First-principles data

| Compound | Space group | Case | Theory | Remark | Result |
|---|---|---|---|---|---|
| Ta4N3 | I4/mmm | ruthenium substitutional on nitrogen (Ru_N), ordered-vacancy NaCl-type structure, most stable of the symmetry-inequivalent sites | r2SCAN | - | Bader charge of Ru -1.66 e; magnetic moment of Ru 0 μB; relaxation volume 15.3 Å³; shortest Ru-Ta distance 2.37 Å |
| ruthenium interstitial in amorphous GeO2 | - | q = -1, ensemble mean over amorphous models, lowest-energy site in each | r2SCAN | a learned potential made the glass | Bader charge of Ru 0.69 e; net spin moment 1 μB |
| Ni3Si (trinickel silicide) | Pm-3m | one added atom of ruthenium, on a Ni site, having kicked out the Ni atom | r2SCAN | - | Bader charge of Ru -0.31 e; magnetic moment of Ru 0.15 μB; relaxation volume 23.0 Å³; shortest Ru-Si distance 2.50 Å; shortest Ru-Ni distance 2.54 Å |
| Ru(0001), with a full layer of H in fcc hollows | - | surface Ru atom (bonded to 3 H and 9 Ru, and to Al of the adsorbate; 0.1 Å above the adsorbate-free surface's top heavy atom) beside intact adsorbed Al(NMe2)3, coverage 0.99 per nm² | r²SCAN on r²SCAN+rVV10 geometries | a bond of the surface opens | Bader charge of Ru (ground state) -0.11 e; Bader charge of Ru (with the core hole, counting its charge) -0.41 e |